## Pb4AgAu (P4/mmm)
optPBE-vdW results
volume per atom: 29.7 Å^3/atom

## Pd5V (Cmmm)
BEEF-vdW results
volume per atom: 15.3 Å^3/atom